Within HSE, AuIn2 (Fm-3m) (+1.8% shear strain between [001] and [110]) (remark: doubtful: the k-mesh, or the interpolation on it, may be too coarse) is found to have an average DOS within approximately ±0.2 eV of the Fermi level of 0.305 states/eV per atom and a mean Fermi velocity ⟨v$_{F}$⟩ of 13.67 10⁵ m/s.
NiFe (No. 221) was studied in r2SCAN+rVV10, where its average DOS within approximately ±0.2 eV of the Fermi level equals 1.318 states/eV per atom, its mean Fermi velocity ⟨v$_{F}$⟩ equals 3.087 10⁵ m/s, its spin polarisation of the electronic states near the Fermi level equals -79.11 % and its largest single-site spin moment (m$_{max}$) equals 3.150 μB. Experimentally, Fe0.5Ni0.5 (alloy, Fm-3m) has an ordered moment of 2.6 μB (for Fe, neutron diffraction and magnetometry).
Within mBEEF, Pd$_{2}$AuAgSn$_{4}$ (No. 164) (lattice fixed to that of Pd$_{2}$AuCuSn$_{4}$) is found to have an average DOS within approximately ±0.2 eV of the Fermi level of 0.347 states/eV per atom.
Sc2TeS (P4/mmm) was studied in rSCAN, where its average DOS within approximately ±0.2 eV of the Fermi level equals 0.664 states/eV per atom and its mean Fermi velocity ⟨v$_{F}$⟩ equals 5.655 10⁵ m/s.
SrPdZnAsSb (No. 129) was studied in GGA-PBEsol, where its average DOS within approximately ±0.2 eV of the Fermi level equals 0.493 states/eV per atom.
Within OFR2, germanium selenide (No. 194) (biaxially strained by -1.2% in the (10$\bar{1}$0) plane) is found to have an average DOS within approximately ±0.2 eV of the Fermi level of 0.201 states/eV per atom, a mean Fermi velocity ⟨v$_{F}$⟩ of 4.443 10⁵ m/s, a strain energy E$_{s}$ of 0.394 meV atom⁻¹ and a mean in-plane stress σ$_{∥}$ (positive = tensile) of -1.417 GPa.
Within TM, PdInSb$_{4}$ (No. 123) (lattice fixed to that of PdAgSb$_{4}$) is found to have an average DOS within approximately ±0.2 eV of the Fermi level of 0.532 states/eV per atom.
Within AM05, Si (Pm-3m) (+2.25% biaxial strain in the (001) plane, other dimensions held) is found to have an average DOS within approximately ±0.2 eV of the Fermi level of 0.432 states/eV per atom and a mean Fermi velocity ⟨v$_{F}$⟩ of 13.10 10⁵ m/s.
Within r²SCAN, LaFeCN (No. 129) (at 15 GPa) is found to have an average DOS within approximately ±0.2 eV of the Fermi level of 0.362 states/eV per atom.
Cu3In2Sn3 (R-3m) (on the lattice of Ag3In2Sn3) was studied in MS0 (remark: doubtful), where its average DOS within approximately ±0.2 eV of the Fermi level equals 0.357 states/eV per atom.
Within LDA, YGaGe (No. 194) is found to have an average DOS within approximately ±0.2 eV of the Fermi level of 0.318 states/eV per atom.
Within GGA-PBEsol, WPt$_{2}$Co (No. 63) (at 2 GPa) is found to have an average DOS within approximately ±0.2 eV of the Fermi level of 0.894 states/eV per atom, a spin polarisation of the electronic states near the Fermi level of -33.63 %, a largest single-site spin moment (m$_{max}$) of 0.401 μB, an E$_{MCA}$ (positive: easy axis, negative: easy plane) of -0.066 meV atom⁻¹, a magneto-crystalline anisotropy energy (MAE) per volume (positive values favour an easy axis) of -0.766 MJ/m³ and an element-resolved orbital moment for the most magnetic element of 0.013 μB.
Within HSE, TaGeW$_{2}$Si$_{2}$ (No. 38) (at 10 GPa) is found to have an average DOS within approximately ±0.2 eV of the Fermi level of 0.434 states/eV per atom.
Y2Mg3Si2 (C2/m) was studied in r²SCAN, where its average DOS within approximately ±0.2 eV of the Fermi level equals 0.489 states/eV per atom, its Hill-averaged shear modulus G$_{H}$ equals 49.32 GPa, its Young's modulus (Voigt–Reuss–Hill average) equals 118.0 GPa, its isotropic Poisson ratio (VRH) equals 0.196, its aggregate compressional wave velocity V$_{P}$ equals 6.289 km s⁻¹ and its polycrystalline shear wave velocity equals 3.868 km s⁻¹.
Within r²SCAN, V6Pb2O (P-3m1) (on the lattice of Ti6Pb2O) is found to have an average DOS within approximately ±0.2 eV of the Fermi level of 0.800 states/eV per atom.
H$_{2}$V$_{2}$O$_{5}$ (No. 12) (biaxially strained by +2.4% in the (001) plane, cell otherwise fixed) was studied in GGA-PBEsol, where its average DOS within approximately ±0.2 eV of the Fermi level equals 0.340 states/eV per atom, its spin polarisation of the electronic states near the Fermi level equals 99.64 %, its largest single-site spin moment (m$_{max}$) equals 1.011 μB, its strain energy E$_{s}$ equals 9.620 meV atom⁻¹ and its mean in-plane stress σ$_{∥}$ (positive = tensile) equals 7.356 GPa.